With r²SCAN+U, we obtain for Sm2CuS2O14Te2 (No. 2) a principal EFG component Vzz at the Cu site of -18.3 ×10²¹ V/m², a copper electric field gradient (EFG) asymmetry parameter of 0.32, a magnitude of the Cu quadrupole coupling constant of 97.5 MHz, a Cu NQR frequency ν_NQR (highest line) of 49.6 MHz, a principal EFG component Vzz at the Te site of -49.1 ×10²¹ V/m² and a tellurium electric field gradient (EFG) asymmetry parameter of 0.19.